Computed values

According to r2SCAN meta-GGA, Y6C2S in C2/m, #12 has a mean Bader charge (Y) of 1.20 e, a mean Bader charge (C) of -2.45 e and a mean Bader charge (S) of -1.79 e.
At the r2SCAN meta-GGA level, Al3Co2Ba in Cmcm, #63 shows a mean Bader charge (Ba) of 1.04 e, a mean Bader charge (Co) of -1.89 e and a mean Bader charge (Al) of 0.92 e.
At the r2SCAN meta-GGA level, Ga2AgCu2 in Cmmm, #65 shows a mean Bader charge (Cu) of -0.12 e, a mean Bader charge (Ag) of -0.12 e and a mean Bader charge (Ga) of 0.18 e.
According to r2SCAN meta-GGA, CrP4 in C2/c, #15 has a mean Bader charge (Cr) of 0.93 e and a mean Bader charge (P) of -0.23 e.
According to r2SCAN+rVV10, MnNiCuTe3 in P2_1/m, #11 has a mean Bader charge (Cu) of 0.15 e, a mean Bader charge (Ni) of -0.10 e, a mean Bader charge (Mn) of 0.86 e and a mean Bader charge (Te) of -0.30 e.
According to r2SCAN+rVV10, K2ZrSnTe4 in P2/m has a mean Bader charge (K) of 0.78 e, a mean Bader charge (Zr) of 1.81 e, a mean Bader charge (Sn) of 0.78 e and a mean Bader charge (Te) of -1.04 e.
According to r2SCAN meta-GGA, V3LaO9 in P2_1/m, #11 has a mean Bader charge (La) of 2.31 e, a mean Bader charge (V) of 2.28 e and a mean Bader charge (O) of -1.02 e.
At the r2SCAN meta-GGA level, BaPd6Al12 in R-3m shows a mean Bader charge (Ba) of 1.16 e, a mean Bader charge (Pd) of -2.91 e and a mean Bader charge (Al) of 1.36 e.
According to r2SCAN meta-GGA, Al2Ti6O in P-3m1, #164 has a mean Bader charge (Ti) of 0.66 e, a mean Bader charge (Al) of -1.24 e and a mean Bader charge (O) of -1.48 e.
At the r2SCAN meta-GGA level, CoYLa2 in Pnma, #62 shows a mean Bader charge (La) of 0.52 e, a mean Bader charge (Y) of 0.89 e and a mean Bader charge (Co) of -1.93 e.
According to r2SCAN+rVV10, Cu3In3SiSe8 in P-4 has a mean Bader charge (Cu) of 0.41 e, a mean Bader charge (In) of 1.11 e, a mean Bader charge (Si) of 2.13 e and a mean Bader charge (Se) of -0.84 e.
According to r2SCAN meta-GGA, Nb3MgSe6 in P6_322, #182 has a mean Bader charge (Mg) of 1.69 e, a mean Bader charge (Nb) of 1.43 e and a mean Bader charge (Se) of -0.99 e.
At the r2SCAN+rVV10 level, C10H10Br2Cl4N2O2U in C2/m, #12 shows a mean Bader charge (Cl) of -0.67 e.
According to r2SCAN meta-GGA, cubic KSbF6 has a mean Bader charge (K) of 0.94 e, a mean Bader charge (Sb) of 3.41 e and a mean Bader charge (F) of -0.73 e.
According to r2SCAN meta-GGA, EuB2F8 in C2/m, #12 has a mean Bader charge (Eu) of 1.80 e, a mean Bader charge (B) of 2.52 e and a mean Bader charge (F) of -0.86 e.
According to r2SCAN+U, AcPuO6H2 in P-1, #2 has a mean Bader charge (Ac) of 2.42 e, a mean Bader charge (Pu) of 2.77 e, a mean Bader charge (O) of -1.07 e and a mean Bader charge (H) of 0.61 e.
According to r2SCAN meta-GGA, Au2Pd4La3 in C2/m, #12 has a mean Bader charge (La) of 1.62 e, a mean Bader charge (Pd) of -0.78 e and a mean Bader charge (Au) of -0.87 e.
At the r2SCAN meta-GGA level, Cr2Y2C3 in C2/m, #12 shows a mean Bader charge (Y) of 1.69 e, a mean Bader charge (Cr) of 0.99 e and a mean Bader charge (C) of -1.79 e.
According to r2SCAN meta-GGA, TiMoAs2 in P-3m1 has a mean Bader charge (Ti) of 1.36 e, a mean Bader charge (Mo) of 0.79 e and a mean Bader charge (As) of -1.07 e.
At the r2SCAN meta-GGA level, GaOF in P2_1/c, #14 shows a mean Bader charge (Ga) of 2.08 e, a mean Bader charge (O) of -1.31 e and a mean Bader charge (F) of -0.77 e.
According to r2SCAN+rVV10, AuAg2CsS2 in C2/m, #12 has a mean Bader charge (Cs) of 0.82 e, a mean Bader charge (Ag) of 0.27 e, a mean Bader charge (Au) of -0.05 e and a mean Bader charge (S) of -0.65 e.
At the r2SCAN meta-GGA level, BaYSi4N7 in P63mc shows a mean Bader charge (Ba) of 1.48 e, a mean Bader charge (Y) of 2.17 e, a mean Bader charge (Si) of 3.13 e and a mean Bader charge (N) of -2.31 e.
According to r2SCAN meta-GGA, Sr2NiPd4Ga3 in P-4m2 has a mean Bader charge (Sr) of 1.40 e, a mean Bader charge (Ni) of -0.12 e, a mean Bader charge (Pd) of -0.83 e and a mean Bader charge (Ga) of 0.20 e.
At the r2SCAN meta-GGA level, Zn6Cu3La2 in P-62m, #189 shows a mean Bader charge (La) of 1.47 e, a mean Bader charge (Cu) of -0.63 e and a mean Bader charge (Zn) of -0.17 e.
At the r2SCAN+rVV10 level, Cs3BrCl2 in P-3m1, #164 shows a mean Bader charge (Cs) of 0.85 e, a mean Bader charge (Br) of -0.83 e and a mean Bader charge (Cl) of -0.86 e.
At the r2SCAN+rVV10 level, Au2ScBaSb2 in P-3m1, #164 shows a mean Bader charge (Ba) of 1.28 e, a mean Bader charge (Sc) of 1.60 e, a mean Bader charge (Au) of -1.01 e and a mean Bader charge (Sb) of -0.43 e.
At the r2SCAN meta-GGA level, In5FeTi in P4/mmm, #123 shows a mean Bader charge (Ti) of 1.08 e, a mean Bader charge (Fe) of -0.09 e and a mean Bader charge (In) of -0.20 e.
According to r2SCAN meta-GGA, PaAlBa2O6 in Fm-3m, #225 has a mean Bader charge (Ba) of 1.57 e, a mean Bader charge (Al) of 2.58 e, a mean Bader charge (Pa) of 2.84 e and a mean Bader charge (O) of -1.43 e.
At the r2SCAN meta-GGA level, CaRh3GaSn in P-6m2 shows a mean Bader charge (Ca) of 1.46 e, a mean Bader charge (Rh) of -0.75 e, a mean Bader charge (Ga) of 0.36 e and a mean Bader charge (Sn) of 0.43 e.
At the r2SCAN meta-GGA level, YTiRuSi2 in I-4m2 shows a mean Bader charge (Y) of 1.69 e, a mean Bader charge (Ti) of 1.33 e, a mean Bader charge (Ru) of -1.11 e and a mean Bader charge (Si) of -0.95 e.
At the r2SCAN+rVV10 level, TaAgTl2S4 in P2_1/c, #14 shows a mean Bader charge (Tl) of 0.65 e, a mean Bader charge (Ag) of 0.41 e, a mean Bader charge (Ta) of 2.04 e and a mean Bader charge (S) of -0.94 e.
According to r2SCAN+U, Magnéli phase Ti5O9 has a mean Bader charge (Ti) of 2.27 e and a mean Bader charge (O) of -1.26 e.